Computed values

Ta (space group Im-3m), under uniaxial compression along [110], all other stress components relaxed
functional: r2SCAN
transverse strain ε⊥ orthogonal to [001] and the load under an applied compressive strain of 0.8%: 0.2 %
transverse strain ε⊥ orthogonal to [001] and the load under an applied compressive strain of 2%: 0.5 %
transverse strain ε⊥ orthogonal to [001] and the load under an applied compressive strain of 4%: 1.0 %
transverse strain ε⊥ orthogonal to [001] and the load under an applied compressive strain of 6%: 1.8 %
transverse strain ε⊥ orthogonal to [001] and the load under an applied compressive strain of 8%: 2.6 %
transverse strain ε⊥ orthogonal to [001] and the load under an applied compressive strain of 10%: 3.0 %

amorphous InGaZnO4 (cooled at 3 K/ps), O atom (bonded to 1 In, 2 Ga and 1 Zn; to 1 In, 1 Ga and 1 Zn without the defect; 2.48 Å from the defect) at an O vacancy holding two H (charge 0; as two H on metals; the missing O was bonded to 3 Ga; nearest metals Ga at 1.6 Å, Ga at 2.1 Å, Ga at 2.8 Å, Ga at 2.9 Å and Zn at 3.3 Å)
functional: HSE06 on r2SCAN geometries
remark: such values missed their lab check; a learned potential made the glass; includes a lasting rearrangement of the glass
C_Q(¹⁷O): 3.88 MHz

cubic diamond (C), F at a substitutional site (FC), charge -1, spin 1, about C3v symmetry, nucleus: F with 1 C at 1.33 Å, part of the defect, 2.02 Å from the atom with the most spin
functional: PBEsol on HSE06 geometries
remark: in a test radical the isotropic part was over 25% off the all-electron value
isotropic ¹⁹F hyperfine coupling constant: -39.7 MHz
anisotropic ¹⁹F hyperfine constant b (A∥ = a + 2b): -51.9 MHz

Sc in place of Ga paired with a vacancy of N at the 180° domain wall on (21-30) in wurtzite GaN, an IDB* with a kink every 2½ cells, whose step moves those kinks, charge +1, defect at (0.333, 0.667, 0) and (-0.333, 0.333, 0) of the non-polar parent's cell, one defect per 87 Å² of wall
functional: HSE06 on r2SCAN+rVV10 geometries
remark: not checked against measurements; uncorrected for its images' field, which can attract the wall
Eb to the domain wall (positive if attractive): 0.448 eV
magnitude of the energy change of the defect from one domain to the other: 0.001 eV